elementary step SiClOH* + * → SiOH* + Cl* on tetragonal MoSi2(112) with Si termination; harmonic transition-state theory on RPBE//rev-vdW-DF2; log10 of the forward rate constant in s⁻¹ (200 °C) 9.3; log10 of the forward rate constant in s⁻¹ (300 °C) 10.0; log10 of the forward rate constant in s⁻¹ (400 °C) 10.4